silicon mononitride (space group Pnnm, no. 58), at a pressure of 8 GPa; HSE; theoretical smallest direct gap: 3.154 eV